The (201) face of YIrGe (Pnma) was studied in r2SCAN meta-GGA, where its vacuum work function equals 3.51 eV.
The (111) face of V₄₇WN₂₄ (Cm) was studied in r2SCAN meta-GGA, where its γ_surf equals 2.83 J/m².
Within r2SCAN+rVV10, ordered Y₂Se₂.₅S₀.₅ (C2/m) is found to have a formation energy from the elements of -2.14 eV atom⁻¹.
Within r2SCAN meta-GGA, LiInSiO₄ olivine is found to have a magnetization M of 0.00 μB per atom.